Calculated properties

gamma′-AlCu3, with lattice parameters ordered a < b by TASK (remark: not checked against measurements) => product of bulk resistivity and electron mean free path for current along a, with constant mean free path 6.85 ×10⁻¹⁶ Ω m², product of bulk resistivity and electron mean free path for current along b, with constant mean free path 8.67 ×10⁻¹⁶ Ω m², product of bulk resistivity and electron mean free path for current along c, with constant mean free path 8.01 ×10⁻¹⁶ Ω m², direction-averaged ρ₀λ product (constant mean free path approximation) 7.77 ×10⁻¹⁶ Ω m²
cubic BAs (F-43m), Cr on B's site, charge +1, 2 unpaired electrons, no free-carrier scattering, 1e20 defects/cm³ by HSE06 (partly with r²SCAN force constants) + T-matrix and Boltzmann transport (remark: the same calculation in r2SCAN missed its lab check on dopants that give free carriers; leaves out scattering by the defect's spin or reorientation; from a small supercell, whose images affect the defect strongly) => average defect scattering rate of 1.5 THz phonons from the force-constant difference alone 1.1 ns⁻¹, average defect scattering rate of 2 THz phonons from the force-constant difference alone 4.6 ns⁻¹, average defect scattering rate of 3 THz phonons from the force-constant difference alone 220 ns⁻¹, average defect scattering rate of 4 THz phonons from the force-constant difference alone 110 ns⁻¹, average defect scattering rate of 6 THz phonons from the force-constant difference alone 78 ns⁻¹, average defect scattering rate of 8 THz phonons from the force-constant difference alone 60 ns⁻¹